DFT results

* InPt2Cs (space group C2/c): r2SCAN meta-GGA formation enthalpy -0.13 eV/atom